Compound; Space group; Theory; K0 [GPa]
TiCr3Al2; P4/mmm; PET-OMat-S (machine-learned potential); 96